Formula & Symmetry & Method & Result \\
\hline
Ba2SnSbAs & P21/m, monoclinic & r2SCAN+rVV10 & occupation n_5p per Ba atom 6.0; DOS-weighted average of E − E_VBM over occupied Ba 5p states -13.85 eV; occupation n_5s per Sn atom 1.6; DOS-weighted average of E − E_VBM over occupied Sn 5s states -7.46 eV; occupation n_5p per Sn atom 2.8; occupation n_5s per Sb atom 1.7 \\
Zr2NbGe & P4/mmm, tetragonal & r²SCAN & occupation n_4p per Ge atom 3.0; centroid of the occupied Ge 4p PDOS (E_F = 0) -2.67 eV \\
Y3InAl3 & C2/m, monoclinic & r²SCAN & occupation n_4d per Y atom 2.0; centroid of the occupied Y 4d PDOS (E_F = 0) -1.56 eV; occupation n_5s per In atom 1.0; centroid of the occupied In 5s PDOS (E_F = 0) -6.46 eV; occupation n_5p per In atom 2.3; centroid of the occupied In 5p PDOS (E_F = 0) -2.95 eV \\
alpha-Sr2VO4 & I4/mmm, tetragonal & r2SCAN+U & occupation n_3d per V atom 2.9; DOS-weighted average of E − E_VBM over occupied V 3d states -3.99 eV; occupation n_2p per O atom 5.1; DOS-weighted average of E − E_VBM over occupied O 2p states -3.61 eV \\
CsMn2SnBr8 & P-3, trigonal & r2SCAN+U+rVV10 & occupation n_5p per Cs atom 6.0; DOS-weighted average of E − E_VBM over occupied Cs 5p states -7.39 eV; occupation n_3d per Mn atom 5.2; DOS-weighted average of E − E_VBM over occupied Mn 3d states -3.71 eV; occupation n_5s per Sn atom 1.6; DOS-weighted average of E − E_VBM over occupied Sn 5s states -6.12 eV \\
Ta4InC2S & P-6m2 & r²SCAN & occupation n_2p per C atom 3.3; centroid of the occupied C 2p PDOS (E_F = 0) -5.54 eV; occupation n_3p per S atom 4.5; centroid of the occupied S 3p PDOS (E_F = 0) -6.43 eV \\
Ag8InAl2 & P-1, triclinic & r²SCAN & occupation n_4d per Ag atom 9.8; centroid of the occupied Ag 4d PDOS (E_F = 0) -5.30 eV; occupation n_5s per In atom 1.4; centroid of the occupied In 5s PDOS (E_F = 0) -5.83 eV; occupation n_5p per In atom 2.5; centroid of the occupied In 5p PDOS (E_F = 0) -3.17 eV \\
Zr6AuIn & P4/mmm, tetragonal & r²SCAN & occupation n_5p per In atom 2.6; centroid of the occupied In 5p PDOS (E_F = 0) -2.17 eV \\
TiRuGa & I4mm, tetragonal & r²SCAN & occupation n_4p per Ga atom 2.3; centroid of the occupied Ga 4p PDOS (E_F = 0) -3.63 eV \\
Ba2RhPaO6 & Fm-3m, cubic & r²SCAN & occupation n_5p per Ba atom 5.9; DOS-weighted average of E − E_VBM over occupied Ba 5p states -12.29 eV; occupation n_4d per Rh atom 7.2; DOS-weighted average of E − E_VBM over occupied Rh 4d states -2.27 eV; occupation n_6d per Pa atom 1.7; DOS-weighted average of E − E_VBM over occupied Pa 6d states -4.26 eV \\
Y2Co2SnC & Immm & r²SCAN & occupation n_4d per Y atom 2.0; centroid of the occupied Y 4d PDOS (E_F = 0) -2.54 eV; occupation n_3d per Co atom 7.9; centroid of the occupied Co 3d PDOS (E_F = 0) -1.95 eV; occupation n_5s per Sn atom 1.3; centroid of the occupied Sn 5s PDOS (E_F = 0) -8.32 eV \\
MnPtRhO6 & P-31c, trigonal & r²SCAN & occupation n_3d per Mn atom 4.9; centroid of the occupied Mn 3d PDOS (E_F = 0) -3.92 eV; occupation n_5d per Pt atom 7.5; centroid of the occupied Pt 5d PDOS (E_F = 0) -4.66 eV; occupation n_4d per Rh atom 7.0; centroid of the occupied Rh 4d PDOS (E_F = 0) -3.39 eV \\